According to rev-vdW-DF2, Ta(CH3O)5 adsorbed on the Al-terminated Al3Ta(110) surface (remark: some starts fell apart, so it may be short-lived) has a shortest bond from adsorbate Ta to surface Ta of 2.93 Å, a shortest bond from adsorbate Ta to surface Al of 3.02 Å, a shortest bond from adsorbate O to surface Al of 1.89 Å, a longest Ta-O bond length within the adsorbate of 2.08 Å and a longest C-O bond length within the adsorbate of 1.43 Å.